First-principles data

* gas-phase reaction Ru(C2H5)Cp(CO)2 → Ru(C2H5)Cp(CO) + CO: a collision-limit estimate on PBE0-D3(BJ) with Lindemann falloff (remark: not checked against measurements; the bound may be far too high) decadic logarithm of the maximum rate coefficient in s⁻¹ at 300 °C in 100 Pa of N2 3.3
* gas-phase reaction CH3C(NH)NH2 → CH2C(NH)NH2 + H: a collision-limit estimate on PBE0-D3(BJ) with Lindemann falloff (remark: not checked against measurements) decadic logarithm of the maximum rate coefficient in s⁻¹ at 300 °C in 100 Pa of N2 -18.5
* the gas-phase reaction Ti(N(CH3)2)3Cp → Ti(N(CH3)2)2Cp + N(CH3)2: a collision-limit estimate on CCSD(T)//PBE0-D3(BJ) with Lindemann falloff (remark: not checked against measurements) decadic logarithm of the maximum rate coefficient in s⁻¹ at 300 °C in 100 Pa of N2 -6.8
* gas-phase reaction NiO → Ni + O: a collision-limit estimate on r2SCAN-D4//PBE0-D3(BJ) with Lindemann falloff (remark: not checked against measurements; a ground state's spin is unsure) decadic logarithm of the maximum rate coefficient in s⁻¹ at 300 °C in 100 Pa of N2 -30.5
* gas-phase reaction AlH3(N(CH3)3) → AlH2(N(CH3)3) + H: a collision-limit estimate on r2SCAN-D4//PBE0-D3(BJ) with Lindemann falloff (remark: not checked against measurements) decadic logarithm of the maximum rate coefficient in s⁻¹ at 300 °C in 100 Pa of N2 -14.9
* gas-phase reaction Hf(N(CH3)2)3Cp → Hf(N(CH3)2)2(CH3N)Cp + CH3: a collision-limit estimate on ωB97M-V//PBE0-D3(BJ) with Lindemann falloff (remark: not checked against measurements) decadic logarithm of the maximum rate coefficient in s⁻¹ at 300 °C in 100 Pa of N2 -11.7
* gas-phase reaction Al(hfac)(CH3)2 → Al(hfac)(CH3) + CH3, hfac: hexafluoroacetylacetonate: a collision-limit estimate on ωB97M-V//PBE0-D3(BJ) with Lindemann falloff (remark: not checked against measurements) decadic logarithm of the maximum rate coefficient in s⁻¹ at 300 °C in 100 Pa of N2 -5.3
* gas-phase reaction Pt(acac)2 → Pt(acac) + acac, acac: acetylacetonate: a collision-limit estimate on r2SCAN-D4//PBE0-D3(BJ) with Lindemann falloff (remark: not checked against measurements) decadic logarithm of the maximum rate coefficient in s⁻¹ at 300 °C in 100 Pa of N2 -20.9
* gas-phase reaction Ru(CO)4 → Ru(CO)3 + CO: a collision-limit estimate on CCSD(T)//PBE0-D3(BJ) with Lindemann falloff (remark: not checked against measurements) decadic logarithm of the maximum rate coefficient in s⁻¹ at 300 °C in 100 Pa of N2 2.1
* gas-phase reaction TaF3 → TaF2 + F: a collision-limit estimate on ωB97M-V//PBE0-D3(BJ) with Lindemann falloff (remark: not checked against measurements; a ground state's spin is unsure; the products need a change of spin) decadic logarithm of the maximum rate coefficient in s⁻¹ at 300 °C in 100 Pa of N2 -43.4
* gas-phase reaction CH3CH(CH3)NCCH2 → CH3CHCH3 + CH2CN: a collision-limit estimate on ωB97M-V//PBE0-D3(BJ) with Lindemann falloff (remark: not checked against measurements) decadic logarithm of the maximum rate coefficient in s⁻¹ at 300 °C in 100 Pa of N2 -1.2
* gas-phase reaction BBr3 → BBr2 + Br: a collision-limit estimate on PBE0-D3(BJ) with Lindemann falloff (remark: not checked against measurements) decadic logarithm of the maximum rate coefficient in s⁻¹ at 300 °C in 100 Pa of N2 -23.5
* gas-phase reaction (CH3)2NNH2 → N(CH3)2 + NH2: a collision-limit estimate on CCSD(T)//PBE0-D3(BJ) with Lindemann falloff (remark: not checked against measurements) decadic logarithm of the maximum rate coefficient in s⁻¹ at 300 °C in 100 Pa of N2 -4.7
* the gas-phase reaction MoCp(CO)2(NO) → Mo(CO)2(NO) + Cp: a collision-limit estimate on r2SCAN-D4//PBE0-D3(BJ) with Lindemann falloff (remark: not checked against measurements) decadic logarithm of the maximum rate coefficient in s⁻¹ at 300 °C in 100 Pa of N2 -22.0
* gas-phase reaction ScBr3 → ScBr2 + Br: a collision-limit estimate on CCSD(T)//PBE0-D3(BJ) with Lindemann falloff (remark: not checked against measurements; the program warned about an electronic state) decadic logarithm of the maximum rate coefficient in s⁻¹ at 300 °C in 100 Pa of N2 -27.1
* gas-phase reaction SiH3OCH(CH3)2 → SiH2OCH(CH3)2 + H: a collision-limit estimate on PBE0-D3(BJ) with Lindemann falloff (remark: not checked against measurements) decadic logarithm of the maximum rate coefficient in s⁻¹ at 300 °C in 100 Pa of N2 -16.4
* the gas-phase reaction NbCp(CO)4 → NbCp(CO)3 + CO: a collision-limit estimate on PBE0-D3(BJ) with Lindemann falloff (remark: not checked against measurements; a ground state's spin is unsure; the products need a change of spin) decadic logarithm of the maximum rate coefficient in s⁻¹ at 300 °C in 100 Pa of N2 2.0
* gas-phase reaction CH3C(O)NCH2 → CH2NCO + CH3: a collision-limit estimate on CCSD(T)//PBE0-D3(BJ) with Lindemann falloff (remark: not checked against measurements) decadic logarithm of the maximum rate coefficient in s⁻¹ at 300 °C in 100 Pa of N2 -8.6
* gas-phase reaction Si3H8 → SiH3SiH2 + SiH3: a collision-limit estimate on CCSD(T)//PBE0-D3(BJ) with Lindemann falloff (remark: not checked against measurements) decadic logarithm of the maximum rate coefficient in s⁻¹ at 300 °C in 100 Pa of N2 -9.6
* gas-phase reaction Pt(CH2CHCH2)2 → PtH(CH2CHCH2) + CH2CCH2: transition-state theory on ωB97M-V//PBE0-D3(BJ) with Lindemann falloff (remark: this method missed its lab check on main-group rates; the saddle lies below the separated products; a bond opens before this saddle, over an unknown barrier) decadic logarithm of the maximum rate coefficient in s⁻¹ at 300 °C in 100 Pa of N2 -4.4
* gas-phase reaction CH3C(NH)NH2 → NH2CNH + CH3: a collision-limit estimate on PBE0-D3(BJ) with Lindemann falloff (remark: not checked against measurements) decadic logarithm of the maximum rate coefficient in s⁻¹ at 300 °C in 100 Pa of N2 -14.7
* the gas-phase reaction Pt(CH3)2(cod) → Pt(cyclo[CH2CH2CHCHCH2CHCHCH])(CH3) + CH4, cod: 1,5-cyclooctadiene: transition-state theory on CCSD(T)//PBE0-D3(BJ) with Lindemann falloff (remark: the same calculation in ωB97M-V missed its lab check on main-group rates; a bond opens before this saddle, over an unknown barrier) decadic logarithm of the maximum rate coefficient in s⁻¹ at 300 °C in 100 Pa of N2 -6.8
* gas-phase reaction Al(C2H5)I2 → Al(C2H5)I + I: a collision-limit estimate on PBE0-D3(BJ) with Lindemann falloff (remark: not checked against measurements) decadic logarithm of the maximum rate coefficient in s⁻¹ at 300 °C in 100 Pa of N2 -13.0
* the gas-phase reaction Si2H6 → SiH3SiH2 + H: a collision-limit estimate on ωB97M(2)//PBE0-D3(BJ) with Lindemann falloff (remark: not checked against measurements) decadic logarithm of the maximum rate coefficient in s⁻¹ at 300 °C in 100 Pa of N2 -16.5
* gas-phase reaction CH3NHCCH → CHCNH + CH3: a collision-limit estimate on PBE0-D3(BJ) with Lindemann falloff (remark: not checked against measurements) decadic logarithm of the maximum rate coefficient in s⁻¹ at 300 °C in 100 Pa of N2 -7.1
* the gas-phase reaction MoCp2Cl2 → MoCp2Cl + Cl: a collision-limit estimate on ωB97M-V//PBE0-D3(BJ) with Lindemann falloff (remark: not checked against measurements) decadic logarithm of the maximum rate coefficient in s⁻¹ at 300 °C in 100 Pa of N2 -7.8
* the gas-phase reaction Hacac → CH3C(O)CHC(CH2)OH + H, Hacac: acetylacetone (enol): a collision-limit estimate on CCSD(T)//PBE0-D3(BJ) with Lindemann falloff (remark: not checked against measurements) decadic logarithm of the maximum rate coefficient in s⁻¹ at 300 °C in 100 Pa of N2 -18.5
* gas-phase reaction Al(CH3CH(CH3)O)(C2H5)2 → Al(CH3CH(CH3)O)(C2H5) + C2H5: a collision-limit estimate on ωB97M-V//PBE0-D3(BJ) with Lindemann falloff (remark: not checked against measurements) decadic logarithm of the maximum rate coefficient in s⁻¹ at 300 °C in 100 Pa of N2 -9.7
* gas-phase reaction MoOBr3 → MoOBr2 + Br: a collision-limit estimate on r2SCAN-D4//PBE0-D3(BJ) with Lindemann falloff (remark: not checked against measurements) decadic logarithm of the maximum rate coefficient in s⁻¹ at 300 °C in 100 Pa of N2 -11.0
* gas-phase reaction OCHCHCO → OCCHCO + H: a collision-limit estimate on ωB97M(2)//PBE0-D3(BJ) with Lindemann falloff (remark: not checked against measurements) decadic logarithm of the maximum rate coefficient in s⁻¹ at 300 °C in 100 Pa of N2 -17.2
* gas-phase reaction TaI5 → TaI4 + I: a collision-limit estimate on ωB97M-V//PBE0-D3(BJ) with Lindemann falloff (remark: not checked against measurements; unsure, as CCSD(T) disagrees) decadic logarithm of the maximum rate coefficient in s⁻¹ at 300 °C in 100 Pa of N2 1.7
* gas-phase reaction SiFI3 → SiFI2 + I: a collision-limit estimate on ωB97M-V//PBE0-D3(BJ) with Lindemann falloff (remark: not checked against measurements) decadic logarithm of the maximum rate coefficient in s⁻¹ at 300 °C in 100 Pa of N2 -10.3